compound & space group & case & theory & result \\
\hline
TiRhCu & I4mm & neutral titanium vacancy (V(Ti)), 27-atom supercell & r²SCAN & near-Fermi-level density of states (DOS, window half-width ≈ 0.4 eV) 0.545 states/eV per atom \\
Ba3Sc2NbO9 & P-3m1 & - & BEEF-vdW & near-Fermi-level density of states (DOS, window half-width ≈ 0.4 eV) 0.571 states/eV per atom \\
δ′-NbN & P63/mmc & - & HSE & near-Fermi-level density of states (DOS, window half-width ≈ 0.4 eV) 0.146 states/eV per atom \\
Pd3In & Pm-3m & gold-on-indium substitution (Au(In)), 1/8 substitution & GGA-PBEsol & near-Fermi-level density of states (DOS, window half-width ≈ 0.4 eV) 0.815 states/eV per atom \\
Mg2Sc3MnS8 & R-3m & sodium-on-magnesium substitution (Na(Mg)), 1/4 substitution & LDA & near-Fermi-level density of states (DOS, window half-width ≈ 0.4 eV) 0.128 states/eV per atom; spin polarisation in the vicinity of the Fermi level 60.34 %; net spin magnetisation per cell 6.997 Bohr magnetons; max. atomic spin moment m_s 3.578 Bohr magnetons \\
Ba2Zn2SiSn & P-6m2 & - & GGA-PBEsol & near-Fermi-level density of states (DOS, window half-width ≈ 0.4 eV) 0.416 states/eV per atom \\
SnTe3 & P4/mmm & - & SOGGA11 & near-Fermi-level density of states (DOS, window half-width ≈ 0.4 eV) 0.502 states/eV per atom \\
TiSiGe & Fdd2 & neutral titanium vacancy (V(Ti)), 36-atom supercell & SCAN & near-Fermi-level density of states (DOS, window half-width ≈ 0.4 eV) 0.408 states/eV per atom \\
La8SiBi5 & I-4 & - & optPBE-vdW & near-Fermi-level density of states (DOS, window half-width ≈ 0.4 eV) 0.961 states/eV per atom \\
CaYNi2As2 & P-3m1 & - & HSE03 & near-Fermi-level density of states (DOS, window half-width ≈ 0.4 eV) 0.306 states/eV per atom \\
SrPd4In & F-43m & K substituting for Sr, 12.5% K & BLYP & near-Fermi-level density of states (DOS, window half-width ≈ 0.4 eV) 0.449 states/eV per atom \\
TiWMoCo5 & Amm2 & - & TM & near-Fermi-level density of states (DOS, window half-width ≈ 0.4 eV) 1.008 states/eV per atom; spin polarisation in the vicinity of the Fermi level 7.40 %; max. atomic spin moment m_s 0.837 Bohr magnetons \\
Ta4Co3Ir3Al6 & Fmm2 & - & GGA-PBEsol & near-Fermi-level density of states (DOS, window half-width ≈ 0.4 eV) 0.836 states/eV per atom; spin polarisation in the vicinity of the Fermi level -2.81 %; max. atomic spin moment m_s 0.596 Bohr magnetons; alloy formation enthalpy from the P-4m2 parent compounds Ta2Co3Al3 and Ta2Ir3Al3 1.332 meV/atom \\
Ba4Ag2Ga & R-3m & lead-on-silver substitution (Pb(Ag)), 1/8 substitution & r²SCAN & near-Fermi-level density of states (DOS, window half-width ≈ 0.4 eV) 0.767 states/eV per atom \\
HfNb2B4 & Immm & - & HSE & near-Fermi-level density of states (DOS, window half-width ≈ 0.4 eV) 0.143 states/eV per atom \\
Ca3Cu3Zn8 & C2/m & gallium-on-zinc substitution (Ga(Zn)) (5-fold site), 1/16 substitution & r²SCAN & near-Fermi-level density of states (DOS, window half-width ≈ 0.4 eV) 0.396 states/eV per atom \\
Au7Bi & Fm-3m & tin-on-bismuth substitution (Sn(Bi)), 1/4 substitution & HSE & near-Fermi-level density of states (DOS, window half-width ≈ 0.4 eV) 0.280 states/eV per atom \\
Au3Sb2 & R-3m & - & GGA-PBEsol & near-Fermi-level density of states (DOS, window half-width ≈ 0.4 eV) 0.434 states/eV per atom \\
Cu3Zn & C2/m & neutral zinc vacancy (V(Zn)), 32-atom supercell & r²SCAN & near-Fermi-level density of states (DOS, window half-width ≈ 0.4 eV) 0.267 states/eV per atom \\
Co2AlSi2 & P-3m1 & gallium-on-cobalt substitution (Ga(Co)), 1/12 substitution & HSEsol & near-Fermi-level density of states (DOS, window half-width ≈ 0.4 eV) 0.146 states/eV per atom \\
Ir4In3Sn3 & P2/m & - & GGA-PBEsol & near-Fermi-level density of states (DOS, window half-width ≈ 0.4 eV) 0.389 states/eV per atom \\
Ti3InN & Cmmm & neutral nitrogen interstitial (N(i)), 30-atom supercell & HSE & near-Fermi-level density of states (DOS, window half-width ≈ 0.4 eV) 0.482 states/eV per atom \\
Nb2VWC3 & R3m & - & optB88-vdW & near-Fermi-level density of states (DOS, window half-width ≈ 0.4 eV) 0.425 states/eV per atom \\
Y8Si3Te3Se & R-3m & neutral tellurium vacancy (V(Te)), 30-atom supercell & r²SCAN+D3(BJ)-ATM & near-Fermi-level density of states (DOS, window half-width ≈ 0.4 eV) 0.437 states/eV per atom \\